First-principles data

[DFT-LDA] intermetallic IrCo2NiAl4 [P4/mmm, tetragonal], substitutional Pd impurity at the Ni site (Pd_Ni), 1 out of 4 (remark: doubtful): total spin magnetic moment of the cell = 0.001 μB
[DFT (PBE)] ordered Mg0.875Zn0.125O [Cmmm, orthorhombic], substitutional Au impurity at the Mg site (Au_Mg) (site 3 of 3), doped with 7.14% gold: total spin magnetic moment of the cell = 1 μB, highest spin moment of any atom = 0.495 μB
[DFT-LDA] Zn5C2Te [P31m, trigonal], ε_biaxial = -2%, strain plane (0001) in the ordered-cell basis: theoretical occupied-unoccupied gap = 0.000 eV
[DFT (PBE)] (100)-oriented ordered Zr0.5Ti0.5Si surface [Pmn21, orthorhombic], 5.6-Å-thick slab: work function Φ = 3.87 eV
[DFT (PBEsol)] Ge: lattice parameter along the a axis = 5.672 Å, ρ_calc = 5.288 g cm⁻³, average nearest-neighbor distance = 2.456 Å, mean Ge–neighbor distance (4 nearest neighbors) = 2.456 Å; vs expt.: a = 5.657 Å (diamond cubic (cF8-C), secondary phase in Er-Li-Ge alloy, powder X-ray diffraction), density = 5.323 g/cm³ (at STP)
[DFT (PBEsol)] ordered Hg0.4Zn0.6S0.4Te0.6 [Cm, monoclinic], neutral S vacancy (V_S) (next to 4 Hg), 30-atom supercell, referenced to the pure elements (remark: doubtful): E_form = 1.02 eV
[DFT (PBE)] (11-20)-oriented Ge3C surface [P3m1, trigonal], 7.2-Å-thick slab (remark: doubtful: it includes the strain energy of another functional's geometry): surface energy γ = 0.42 J/m^2
[Stillinger-Weber (force field)] ordered Cd0.4Zn0.6S0.6Te0.4 [R3m, rhombohedral]: incompressibility = 80 GPa
[revPBE] TaNbC2 [R-3m] (remark: doubtful: it includes the strain energy of another functional's geometry): heat of formation = -0.65 eV per atom
[MACE-MPA-0 (machine-learned potential)] (001)-oriented rutile-type OsO2 surface, 8.0-Å-thick slab: surface energy γ = 1.98 J/m^2
[DFT (PBEsol)] yttrium scandium nitride (YSc4N5) [R-3m, rhombohedral], substitutional Si impurity at the N site (Si_N) (site 2 of 3), 1 out of 15: lattice parameter along the a axis = 3.265 Å, c-axis lattice parameter = 39.81 Å, average nearest-neighbor distance at the 6-coordinate dopant site = 2.493 Å, atomic volume change ΔΩ/Ω0 = 4.286 %
[PET-OMAD-S (machine-learned potential)] Sn3Si [P-4m2]: highest zone-center phonon frequency of the computed cell = 311.0 cm^-1, enthalpy of mixing ΔH_mix with respect to pure Fd-3m silicon and Fd-3m tin = 96.58 meV per atom
[DFT-LDA] CsCl-type LuMg, neutral Lu vacancy (V_Lu), 32-atom cell, Mg-rich growth conditions: E_form = 1.47 eV
[r²SCAN+D4] wurtzite HgTe [P63mc], (10-10) surface, 4.0 Å film: theoretical electronic band gap = 1.20 eV; vs expt.: bulk HgTe (F-43m): band gap = 0.0 eV (300 K)
[DFT (PBE)] titanium nickel silicide (TiNiSi2) [Pmn21, orthorhombic]: heat of formation = -0.55 eV per atom
[DFT (r2SCAN)] (010)-oriented MnP-type NiGe surface, 5.2-Å-thick slab: electronic density of states near the Fermi level (within about 0.4 eV) = 0.542 states/eV per atom